When Al2In (R-3m, No. 166) is calculated with HSE12s, the softest optical mode frequency at q = 0 (negative if unstable) is 145.5 1/cm.

We ran PET-MAD-S 1.6 (machine-learned potential) on NiAs-type titanium monosulphide and found that its softest optical mode frequency at q = 0 (negative if unstable) is 217.2 1/cm.

When HfN3TiV (P3m1, No. 156) (-1.6% isotropic strain within the (0001) plane) is calculated with PET-OMat-S (machine-learned potential), the softest optical mode frequency at q = 0 (negative if unstable) is 122.8 1/cm.

When chalcopyrite copper aluminium disulphide (I-42d, No. 122) is calculated with PBEsol, the softest optical mode frequency at q = 0 (negative if unstable) is 80.85 1/cm.

We ran r²SCAN on Ag2AlCa2 (Immm, No. 71) and found that its softest optical mode frequency at q = 0 (negative if unstable) is 86.80 1/cm.

When HfSSe (P3m1) (-1% biaxial strain in the (0001) plane) is calculated with r²SCAN+D3(BJ), the softest optical mode frequency at q = 0 (negative if unstable) is 14.76 1/cm.

We ran HSE06 on GePtSi (F-43m, No. 216) and found that its softest optical mode frequency at q = 0 (negative if unstable) is 63.13 1/cm.

When IrRbTe2 (P6_3/mmc, No. 194) is calculated with PBEsol, the softest optical mode frequency at q = 0 (negative if unstable) is 24.42 1/cm.

We ran r²SCAN on CsRb3TeHI (Imm2) (+1.5% shear strain between [100] and [010]) and found that its softest optical mode frequency at q = 0 (negative if unstable) is 30.92 1/cm, its average high-frequency dielectric constant is 3.188 and its directionally averaged long-wavelength refractive index is 1.786.

When AuMoPtTa (Pmmm, No. 47) (using the TaMoRhPt cell parameters) is calculated with r²SCAN, the softest optical mode frequency at q = 0 (negative if unstable) is 99.89 1/cm.

When GeHgS (P3m1, No. 156) (+2.4% isotropic strain within the (0001) plane) is calculated with r²SCAN+rVV10, the softest optical mode frequency at q = 0 (negative if unstable) is 26.11 1/cm.

When AlCLu3 (Pm-3m, No. 221) (using the Y3AlC cell parameters) is calculated with SevenNet-l3i5 (machine-learned potential), the softest optical mode frequency at q = 0 (negative if unstable) is 71.05 1/cm.

When AsBr3CdCl3Rb (P1, No. 1) is calculated with r²SCAN, the softest optical mode frequency at q = 0 (negative if unstable) is 29.14 1/cm, the average high-frequency dielectric constant is 3.317 and the directionally averaged long-wavelength refractive index is 1.821.

We ran r²SCAN+D3(BJ) on AsClS (P3m1, No. 156) and found that its softest optical mode frequency at q = 0 (negative if unstable) is 86.61 1/cm.

We ran HSE06 on SrCaAlGa (F-43m) and found that its softest optical mode frequency at q = 0 (negative if unstable) is 72.15 1/cm.

When Si7Sn (P-4m2, No. 115) is calculated with r²SCAN, the softest optical mode frequency at q = 0 (negative if unstable) is 82.75 1/cm, the orientation-averaged phonon thermal conductivity at 300 K is 48.15 W/mK, the phonon thermal conductivity perpendicular to the c-axis at 300 K is 57.86 W/mK, the c-axis phonon thermal conductivity κph at T = 300 K is 28.74 W/mK and the orientation-averaged phonon thermal conductivity at 300 K for isotopically pure material is 52.52 W/mK.

We ran r²SCAN on AsGa2InP2 (I-4m2, No. 119) (1 GPa) and found that its softest optical mode frequency at q = 0 (negative if unstable) is 73.06 1/cm, its orientation-averaged phonon thermal conductivity at 300 K is 37.33 W/mK, its phonon thermal conductivity perpendicular to the c-axis at 300 K is 40.62 W/mK and its orientation-averaged phonon thermal conductivity at 300 K for isotopically pure material is 38.13 W/mK.

When BaCa3Pb8 (R32, No. 155) is calculated with r²SCAN, the softest optical mode frequency at q = 0 (negative if unstable) is -62.48 1/cm.

We ran HSE06 on SnSe2 (I-42d) and found that its softest optical mode frequency at q = 0 (negative if unstable) is 41.85 1/cm.

We ran PBEsol on CuBS2 (I-42d) (-1% uniaxial strain along [110]) and found that its softest optical mode frequency at q = 0 (negative if unstable) is 103.7 1/cm, its average high-frequency dielectric constant is 8.694 and its directionally averaged long-wavelength refractive index is 2.949.

When Au3Cu5 (Cmmm, No. 65) is calculated with MACE-MPA-0 (machine-learned potential), the softest optical mode frequency at q = 0 (negative if unstable) is 58.20 1/cm.

When AuBiS2 (R-3m, No. 166) (+0.75% isotropic strain within the (0001) plane) is calculated with r²SCAN, the softest optical mode frequency at q = 0 (negative if unstable) is 39.33 1/cm, the average high-frequency dielectric constant is 8.664 and the directionally averaged long-wavelength refractive index is 2.943.

When TiVCr4 (F-43m) is calculated with MACE-MPA-0 (machine-learned potential), the softest optical mode frequency at q = 0 (negative if unstable) is 164.3 1/cm.

We ran PBEsol on NO3Sr2Ta (Cmcm, No. 63) (-2.4% isotropic strain within the (010) plane) and found that its softest optical mode frequency at q = 0 (negative if unstable) is -67.05 1/cm.

When Ge9Si (I-4m2, No. 119) (+0.8% uniaxial deformation along [110]) is calculated with LDA, the softest optical mode frequency at q = 0 (negative if unstable) is 65.03 1/cm.

When PtAuZn (I4mm) is calculated with PET-OMat-S (machine-learned potential), the softest optical mode frequency at q = 0 (negative if unstable) is 69.96 1/cm.

When Ga2SbP (I-42d) is calculated with PBEsol, the softest optical mode frequency at q = 0 (negative if unstable) is 66.39 1/cm.

We ran PBEsol on CaIr2PbSi (I4mm, No. 107) (using the CaIr2SiGe cell parameters) and found that its softest optical mode frequency at q = 0 (negative if unstable) is 96.35 1/cm.

We ran r²SCAN on GeI6TlY (P312, No. 149) and found that its softest optical mode frequency at q = 0 (negative if unstable) is 18.78 1/cm, its average high-frequency dielectric constant is 4.891, its directionally averaged long-wavelength refractive index is 2.212 and its optical birefringence (extraordinary minus ordinary) is -0.129.

We ran PET-MAD-S 1.6 (machine-learned potential) on MoN2 (P-6m2) (-2% biaxial strain in the (0001) plane) and found that its softest optical mode frequency at q = 0 (negative if unstable) is 545.8 1/cm, its orientation-averaged phonon thermal conductivity at 300 K is 216.1 W/mK, its phonon thermal conductivity perpendicular to the c-axis at 300 K is 209.4 W/mK, its c-axis phonon thermal conductivity κph at T = 300 K is 229.4 W/mK and its orientation-averaged phonon thermal conductivity at 300 K for isotopically pure material is 294.8 W/mK.

When chalcopyrite CuGaS2 (I-42d) (+1.5% biaxial strain in the (001) plane, other dimensions held) is calculated with PBEsol, the softest optical mode frequency at q = 0 (negative if unstable) is 83.98 1/cm.

We ran r²SCAN+D4 on CdO4Zn3 (P-4m2, No. 115) and found that its softest optical mode frequency at q = 0 (negative if unstable) is 62.68 1/cm.